Computed values

compound & symmetry & system & theory & remark & calculated band gap [eV] \\
\hline
C4H24F12N12Zr2 & P-1 & - & RS-DDH & doubtful: the cell may not be fully relaxed & 9.34 \\
B1 Ga1 N2 & P3m1, No. 156 & +2% biaxial strain in the (0001) plane, other dimensions held & HSE06 hybrid DFT & - & 4.70 \\
Lu1 N2 Nb1 & P6$_3$/mmc, No. 194 & - & MS2 & - & 0.31 \\
C$_{10}$H$_{12}$N$_2$ & Cc, No. 9 & at 0.5 GPa & r2SCAN0 & - & 4.75 \\